Calculated properties

Formula  Symmetry  Case  Method  Work function Φ [eV]
intermetallic Sc₂Fe₂RuAl  Cmcm, #63  (011) slab  DFT (r2SCAN)  3.47
intermetallic LaYCu₄  C2/m, #12  (311) slab  DFT (r2SCAN)  3.22
BaZr3N4  R-3m  (0001) surface  DFT (r2SCAN)  2.75
CrB-type HfAl  Cmcm  (001) surface  DFT (r2SCAN)  3.94
intermetallic KIn₄  I4/mmm, #139  (112) slab  DFT (r2SCAN)  3.59
W₄BeB₄ (tungsten beryllium boride)  Cmcm, #63  (151) slab  DFT (r2SCAN)  4.77
HfZr2  Cmcm  (100) surface  DFT (r2SCAN)  3.03
Hf₂WSi₂ (hafnium tungsten silicide)  P4/mbm, #127  (301) slab  DFT (r2SCAN)  4.26